Simulation summary

Ta2Si [I4/mcm], (111) surface | DFT (r2SCAN) | E$_{surf}$: 2.75 J/m²
Tl$_{2}$In$_{2}$SeS$_{3}$ [Fmm2, no. 42], (101)-oriented surface | r2SCAN+rVV10 | E$_{surf}$: 0.35 J/m²
SrNiGa$_{3}$ [I4mm, no. 107], (101)-oriented surface, nonmagnetic calculation | DFT (r2SCAN) | E$_{surf}$: 1.06 J/m²
Sc2Hf2ZrSi3 [Cmcm], (011) surface | DFT (r2SCAN) | E$_{surf}$: 1.76 J/m²
La$_{4}$AgCu$_{3}$O$_{4}$Se$_{4}$ [P$\bar{4}$2m, no. 111], (110)-oriented surface | DFT (r2SCAN) | E$_{surf}$: 1.13 J/m²
Zr$_{4}$W$_{3}$Mo$_{3}$Si$_{2}$ [P$\bar{6}$m2, no. 187], (10$\bar{1}$0)-oriented surface | DFT (r2SCAN) | E$_{surf}$: 2.50 J/m²
Cu$_{2}$CdSiSe$_{2}$S$_{2}$ [C2, no. 5], (100)-oriented surface | DFT (r2SCAN) | E$_{surf}$: 0.33 J/m²
Nb$_{2}$MoO$_{8}$ [Cm, no. 8], (13$\bar{1}$)-oriented surface | DFT (r2SCAN) (remark: perhaps lowered by a distortion) | E$_{surf}$: 0.85 J/m²
La$_{2}$BeGeO$_{6}$ [R$\bar{3}$, no. 148], (0001)-oriented surface | DFT (r2SCAN) (remark: may be polar) | E$_{surf}$: 1.66 J/m²
MnSn$_{3}$O$_{8}$ [Pmmm, no. 47], (100)-oriented surface | r2SCAN+rVV10 | E$_{surf}$: 1.50 J/m²
Cs2PdAu2 [Cmcm], (110) surface | r2SCAN+rVV10 | E$_{surf}$: 0.29 J/m²
La$_{2}$SiC [I$\bar{4}$2d, no. 122], (211)-oriented surface | DFT (r2SCAN) | E$_{surf}$: 0.93 J/m²
Ta$_{9}$Au$_{2}$ [R$\bar{3}$m, no. 166], (10$\bar{1}$1)-oriented surface | DFT (r2SCAN) | E$_{surf}$: 2.52 J/m²
ZnGe$_{2}$Te [P$\bar{3}$m1, no. 164], (0001)-oriented surface | DFT (r2SCAN) | E$_{surf}$: 0.07 J/m²
La$_{3}$Lu$_{3}$MoSb$_{2}$ [P$\bar{6}$2m, no. 189], (10$\bar{1}$0)-oriented surface | DFT (r2SCAN) | E$_{surf}$: 0.88 J/m²
Ni$_{4}$Pt$_{3}$ [R$\bar{3}$m, no. 166], (0001)-oriented surface | DFT (r2SCAN) | E$_{surf}$: 1.00 J/m²
TiZnGa$_{2}$ [P4/mmm, no. 123], (001)-oriented surface | DFT (r2SCAN) | E$_{surf}$: 1.44 J/m²
Ni4GaN [Cmmm], (010) surface | DFT (r2SCAN) | E$_{surf}$: 0.59 J/m²
hexagonal NbSi$_{2}$, (21$\bar{3}$0)-oriented surface | DFT (r2SCAN) | E$_{surf}$: 2.25 J/m²
ErScNi [Pmc2$_{1}$, no. 26], (102)-oriented surface, nonmagnetic calculation | DFT (r2SCAN) | E$_{surf}$: 1.34 J/m²
ordered Sc$_{1.5}$Al$_{0.5}$N [P6$_{3}$/mmc, no. 194], (10$\bar{1}$0)-oriented surface | DFT (r2SCAN) | E$_{surf}$: 1.38 J/m²
VO[BO$_{2}$F(OH)] [P$\bar{1}$, no. 2], (110)-oriented surface | r2SCAN+U+rVV10 | E$_{surf}$: 0.26 J/m²
Sr(NO$_{3}$)$_{2}$ [Pa$\bar{3}$, no. 205], (110)-oriented surface | DFT-PBEsol | E$_{surf}$: 0.24 J/m²
tetragonal TmRh2Ge2 [I4/mmm, no. 139], (001) face | DFT (r2SCAN) | E$_{surf}$: 1.25 J/m²
Ca$_{2}$AuSb [Fm$\bar{3}$m, no. 225], (111)-oriented surface | DFT (r2SCAN) | E$_{surf}$: 0.56 J/m²
Ac$_{2}$Pd$_{6}$Si [P$\bar{3}$m1, no. 164], (0001)-oriented surface | DFT (r2SCAN) | E$_{surf}$: 0.90 J/m²
MgAl$_{26}$As$_{26}$Te [F$\bar{4}$3m, no. 216], (331)-oriented surface | DFT (r2SCAN) (remark: may be polar) | E$_{surf}$: 1.02 J/m²
TcBe3 [P63/mmc], (0001) surface | DFT (r2SCAN) | E$_{surf}$: 2.33 J/m²
LuTi4C2O4 [P2/m], (11-2) surface | DFT (r2SCAN) | E$_{surf}$: 1.22 J/m²
CaCdNb2O7 [Ima2], (011) surface | DFT-PBEsol (remark: may be polar) | E$_{surf}$: 1.01 J/m²
AuI [Cmcm, no. 63], (010)-oriented surface | r2SCAN+rVV10 | E$_{surf}$: 0.04 J/m²
ordered Mg$_{0.5}$Zn$_{0.5}$Pd [I4/mmm, no. 139], (213)-oriented surface | DFT (r2SCAN) | E$_{surf}$: 1.44 J/m²